Computed values

According to DFT-LDA, NaLiTaNbO6 in R3 (remark: doubtful: it includes the strain energy of another functional's geometry) has an energy of mixing from NaLiNb2O6 and NaLiTa2O6 in the R3 structure of 1.867 meV/atom.
At the MACE-MPA-0 (machine-learned potential) level, Na2Li2TaNb3O12 in R3 (remark: doubtful: the cell and its end members may not have kept one structure) shows an energy of mixing from NaLiNb2O6 and NaLiTa2O6 in the R3 structure of -2.062 meV/atom.
At the PBE0 level, Na2Li2Ta3NbO12 in R3 (remark: doubtful: it includes the strain energy of another functional's geometry) shows an energy of mixing from NaLiNb2O6 and NaLiTa2O6 in the R3 structure of 1.614 meV/atom.